Computed values

Ba4Ge [I4/m]
functional: r2SCAN+SOC
E_form: -0.31 eV atom⁻¹

Nb2WMo4 [Fmm2], +3.6% uniaxial deformation along [010]
functional: r²SCAN
cell volume per atom: 16.5 A^3/atom

Cu6MgGe [P4/mmm]
functional: PBEsol
bulk modulus B_0: 131 GPa

selenium (Se) [Cmme], 6 GPa
functional: LDA
near-Fermi-level density of states (DOS, window half-width ≈ 0.4 eV): 0.483 states/eV per atom

Ta3TiW2C3 [P3m1]
functional: PBEsol
lowest zone-centre optic mode frequency (negative when imaginary): 31.26 1/cm

SrCaFePbO6 [F-43m]
functional: BEEF-vdW
cell volume per atom: 13.5 A^3/atom

Sc2Ru3Co [R-3m], +2% uniaxial strain along [0001]
functional: LDA
magnetization M: 0.00 Bohr magnetons per atom

GePb10C3 [R3m]
functional: r2SCAN+rVV10
near-Fermi-level density of states (DOS, window half-width ≈ 0.4 eV): 0.457 states/eV per atom

Ba3SrAu2O [C2/m], -1% uniaxial deformation along [010]
functional: r²SCAN
near-Fermi-level density of states (DOS, window half-width ≈ 0.2 eV): 0.748 states/eV per atom
E_strain: 0.454 meV per atom
uniaxial stress σ (positive in tension): -0.322 GPa

V3W5 [Im-3m], -2.4% uniaxial strain along [111]
functional: r²SCAN
cell length a: 6.183 Å
crystal density: 15.07 g cm⁻³
average distance from each atom to its closest neighbor: 2.620 Å
shortest bond length from V to its first coordination sphere: 2.620 Å
largest V–ligand distance in the first coordination shell: 2.696 Å
mean ε_trans: 0.803 %

Y6As2Sb3Bi [C2/m], -1.5% equibiaxial strain in (001)
functional: PBEsol
cell volume per atom: 26.7 A^3/atom

(benzene)tricarbonylchromium (C9H6CrO3) [P21/m]
functional: LDA
remark: doubtful
hole effective mass (harmonic mean over directions): 8.387 m₀